[HISS] indium disilicate (No. 12), substitutional copper on the silicon site (Cu_Si), 1 in 6 (remark: doubtful): calculated width of the largest electronic gap close to EF = 2.242 eV
[PBEsol+D3] Cd2ZnSe3 (Cmc21), (110) surface, 8.2 Å film (remark: doubtful: it includes the strain energy of another functional's geometry): surface formation energy = 0.53 J/m^2
[r²SCAN] W (Pm-3n), Ca substituting for W (12-fold site), 1 in 32: electronic DOS in a window of about ±0.4 eV centered on the Fermi energy = 0.517 states/eV per atom
[vdW-DF2] Nb4IrPd3Si4 (No. 6), substitutional tantalum on the niobium site (Ta_Nb) (site 3 of 4), 1 in 8: electronic DOS in a window of about ±0.4 eV centered on the Fermi energy = 0.530 states/eV per atom